DFT results

When hexagonal Ca4N2ClI (space group P-6m2, No. 187) (-3% [11-20] uniaxial strain) is calculated with HSE06, the lattice constant c is 13.99 Å, the density is 3.542 g/cm³, the mean distance to the nearest neighbour is 2.599 Å, the shortest distance from Ca to its first shell of neighbours is 2.425 Å, the longest distance from Ca to its first shell of neighbours is 2.495 Å and the mean transverse strain is 0.649 %.